First-principles data

According to scalar-relativistic Hartree-Fock, a two-atom system of uncharged Sn and Tl in free space (lowest electronic state found, relative to the separate atoms) (remark: not checked against measurements; lacks spin-orbit coupling, which matters here) has a pair interaction energy at an interatomic distance of 2 Å of 5.457 eV, a pair interaction energy at an interatomic distance of 2.2 Å of 1.798 eV, a pair interaction energy at an interatomic distance of 2.4 Å of 0.032 eV and a pair interaction energy at an interatomic distance of 2.6 Å of -0.794 eV.

According to scalar-relativistic r²SCAN, a two-atom system of uncharged Rh and I in free space (lowest electronic state found, relative to the separate atoms) (remark: not checked against measurements) has a pair interaction energy at an interatomic distance of 0.8 Å of 660.3 eV, a pair interaction energy at an interatomic distance of 0.9 Å of 416.4 eV, a pair interaction energy at an interatomic distance of 1 Å of 268.5 eV, a pair interaction energy at an interatomic distance of 1.1 Å of 173.0 eV, a pair interaction energy at an interatomic distance of 1.2 Å of 111.0 eV and a pair interaction energy at an interatomic distance of 1.3 Å of 71.19 eV.